First-principles data

Crystal, Symmetry, Case, Method, Remark, Result
Cu2ZnGeTe2S2, C2, "temperature: 300, carriers: electrons, doping: 19", r2SCAN meta-GGA, -, AMSET peak σS² along the most favourable axis divided by σS² along the least favourable axis at equal n-type doping and 300 K 1.2; maximum n-type thermoelectric figure of merit at 300 K for an assumed κL 0.23; conduction-band deformation potential 5.4 eV; high-frequency dielectric constant ε∞ used in the AMSET calculation 11.8; total (electronic + ionic) dielectric constant passed to AMSET 14.3
Sc2CuSi2, C2/m, -, r2SCAN meta-GGA, -, V/N 17 A^3/atom
rhombohedral Sr2SCl2, "R-3m, No. 166", temperature: 300, Boltzmann equation in the hybrid HSE06+D3, -, "average lattice thermal conductivity at 300 K from the Boltzmann transport equation (HSE06) 3.48 W m⁻¹ K⁻¹; LTC in the most thermally resistive direction at 300 K from the phonon Boltzmann equation at the HSE06 level 1.30 W m⁻¹ K⁻¹; lattice thermal conductivity anisotropy ratio κ_max/κ_min at 300 K (BTE, HSE06) 3.52; mean relative phonon linewidth at 300 K (BTE, HSE06) 2.02 %; ratio of coherences' conductivity κC to total lattice thermal conductivity at 300 K (Boltzmann equation, HSE06) 3.19 %"
(01-12)-oriented rhombohedral Mo3N2 surface, "R-3m, No. 166", -, r2SCAN meta-GGA, -, WF 4.3 eV
orthorhombic GaIrSr2, "Amm2, No. 38", -, r2SCAN meta-GGA, -, shear modulus 21 GPa; Young modulus 54 GPa
cubic perovskite lanthanum aluminum oxide, -, -, r2SCANh, without LO-TO splitting, top zone-centre optical mode 671 cm^-1
orthorhombic CdRhBa, "Pnma, No. 62", -, r2SCAN meta-GGA, -, shear modulus 19 GPa; Young modulus 51 GPa
Cu2Ga2TeSe3, C2, -, Boltzmann equation in r2SCAN+rVV10, -, "relative coherence contribution to the lattice thermal conductivity at 300 K (dispersion-corrected r2SCAN) 1.33 %; r2SCAN Boltzmann-transport lattice thermal conductivity anisotropy (highest/lowest direction) at 300 K 1.16; 300 K lattice thermal conductivity (LTC) in the lowest-κ direction from r2SCAN Boltzmann transport calculations 7.06 W m⁻¹ K⁻¹; average frequency-normalised phonon broadening at 300 K from r2SCAN including dispersion interactions 1.7 %; κl,avg (300 K, phonon BTE, r2SCAN) 7.74 W m⁻¹ K⁻¹"
monoclinic Cu2SrAs2, "C2/m, No. 12", -, r2SCAN meta-GGA, -, magnetization M 0.0 μB/atom
MoN, P63/mmc, -, r2SCAN meta-GGA, -, "e-ph-limited resistivity at 300 K, minimised over current direction 14.03 micro-ohm cm"
GdPd, Cmcm, (112) surface, r2SCAN meta-GGA, -, WF 3.2 eV
trigonal CdSr2Br6, "P-3, No. 147", -, HSE06 hybrid DFT, -, computed band gap 3.9 eV
(211)-oriented tetragonal Ni4Sc4Ge7 surface, "I4/mmm, No. 139", spin polarization neglected, r2SCAN meta-GGA, -, WF 4.2 eV
cubic AlMn4V3, "Im-3m, No. 229", -, "r2SCAN+rVV10, with independent particles", -, optical constant k of the film at 193 nm 1.99; film refractive index at 193 nm 1.10
beta-lanthanum disulphide, -, -, r2SCAN meta-GGA, -, magnetization M 0.0 μB/atom
Fe8Al2Si, C2/m, -, "r2SCAN, with independent particles", -, optical constant k of the film at 248 nm 1.97; film refractive index at 248 nm 1.73
rhombohedral C3A (Ca3Al2O6), "R3, No. 146", -, HSE06 hybrid DFT, -, magnetization M 0.0 μB/atom
PdTeCl2, P-1, -, rev-vdW-DF2, -, V/N 24 A^3/atom
(21-30)-oriented hexagonal SnHf2 surface, "P6_3/mmc, No. 194", -, r2SCAN meta-GGA, -, WF 4.0 eV
Na4CrO5, I4, -, TASK, -, computed energy difference ΔEg between the smallest direct and fundamental band gaps in TASK 0.05 eV
RbSm2CuS4, Cmcm, wavelength: 225, HSE06 hybrid DFT, -, HSE06 refractive index at 225 nm 2.30; birefringence at 225 nm from the HSE06 band structure 0.384
BeSiSb2, I-42d, -, r2SCAN meta-GGA, -, "r2SCAN-BTE phonon thermal conductivity at 300 K, maximised over all directions 82.36 W m⁻¹ K⁻¹"
(211)-oriented cubic SnH6S2Cl6 surface, "P2_13, No. 198", -, r2SCAN+rVV10, perhaps lowered by a distortion, γ_surf 0.2 J/m²
4H-SiC, P63mc, -, r2SCAN meta-GGA, -, magnetization M 0.0 μB/atom